With HSE06, we obtain for Sn₃Se₂ (I4/mmm) a near-Fermi-level density of states (DOS, window half-width ≈ 0.2 eV) of 0.297 states/eV per atom.

Calculations on WNi₄ (R3̄m) with r2SCAN+SOC (remark: doubtful) yield a near-Fermi-level density of states (DOS, window half-width ≈ 0.2 eV) of 1.228 states/eV per atom.